Simulation summary

* tetragonal RbBr2F [P4/mmm, No. 123]: r2SCAN meta-GGA net magnetic moment μ 0.00 μB/atom
* Sr2MgGe2O7 melilite: DFT (PBEsol) net magnetic moment μ 0.00 μB/atom
* TaWMo [Fmm2]: r2SCAN+rVV10 net magnetic moment μ 0.00 μB/atom
* hexagonal BaInGeH [P6_3mc, No. 186]: r2SCAN+rVV10 net magnetic moment μ 0.00 μB/atom
* Ir3Ge5Si2 [I4/mmm]: r2SCAN meta-GGA net magnetic moment μ 0.00 μB/atom
* hexagonal La3CuGaS7 [P6_3, No. 173]: r2SCANh net magnetic moment μ 0.01 μB/atom
* hexagonal SmNiSb [P6_3/mmc, No. 194]: r2SCAN meta-GGA (remark: 4f moments left out) net magnetic moment μ 0.00 μB/atom
* cubic LiCu3TiSe4 [P-43m, No. 215]: r2SCAN meta-GGA net magnetic moment μ 0.00 μB/atom
* tetragonal TbCo2As2 [I4/mmm, No. 139]: r2SCAN meta-GGA (remark: 4f moments left out) net magnetic moment μ 0.35 μB/atom
* orthorhombic thorium digermanide (ThGe2) [Cmcm, No. 63]: r2SCAN meta-GGA net magnetic moment μ 0.00 μB/atom
* rhombohedral TbTaC2 [R-3m, No. 166]: r2SCAN meta-GGA (remark: 4f moments left out) net magnetic moment μ 0.00 μB/atom
* orthorhombic BaSrCdTe3 [Pnma, No. 62]: r2SCAN+rVV10 net magnetic moment μ 0.00 μB/atom